Computed values

| formula | symmetry | system | method | remark | result | experiment |
|---|---|---|---|---|---|---|
| Na$_{2}$PbI$_{4}$ | Cmmm | - | DFT-PBEsol | - | E$_{f}$ -1.17 eV/atom | - |
| Ca$_{3}$PtAl$_{3}$Sn$_{2}$ (10-10) | P-62m | thickness t = 6.3 Å | DFT-HSE06 | doubtful | density of states N(E) averaged over approximately E$_{F}$ ± 0.2 eV 0.555 states/eV per atom | - |
| CaIrO3-type magnesium metagermanate | - | Sr substituting for Mg (Sr$_{Mg}$), 1 out of 6 | DFT-r2SCAN | - | energy of substitution 0.78 eV | - |
| Ga$_{2}$Al$_{2}$P$_{3}$As | Pm | neutral native Ga interstitial (Ga$_{i}$), 32 atoms per supercell, pure elements as reference | DFT-PBEsol | doubtful | E$_{form}$ 2.81 eV | - |
| BaNiAuP | P4/nmm | - | DFT-HSE06 | - | density of states N(E) averaged over approximately E$_{F}$ ± 0.2 eV 0.515 states/eV per atom | - |
| Zn2Au2LaMg(10-10) surface | No. 164 | 7.8 Å thick film | MACE-MPA-0 (machine-learned potential) | - | surface energy γ 0.93 J/m² | - |
| Hf$_{4}$N$_{5}$ | I4/m | neutral missing N atom (v$_{N}$) (5-fold site), nitrogen-rich, 36 atoms/cell | DFT-PBEsol | - | E$_{form}$ 3.61 eV | - |
| Y5Sc3As4P4 | C2/m | - | DFT-HSE06 | - | E$_{f}$ -1.74 eV/atom | - |
| B27 titanium monosilicide | - | Sb substituting for Ti (Sb$_{Ti}$), 1 out of 16 | vdW-DF-cx | - | density of states N(E) averaged over approximately E$_{F}$ ± 0.4 eV 0.496 states/eV per atom | - |
| K$_{2}$NaFeF$_{6}$ | Fm-3m | - | DFT-r2SCAN | - | a-axis lattice constant 8.270 Å | a = 8.323 Å (elpasolite, X-ray diffraction) |
| LaYP$_{2}$ (10-10) | R-3m | thickness t = 10.6 Å | vdW-DF-C09 | - | ionization energy 3.24 eV | - |
| NbS2 | R3m | - | HSE06+D3(BJ) | - | density of states N(E) averaged over approximately E$_{F}$ ± 0.2 eV 0.519 states/eV per atom | - |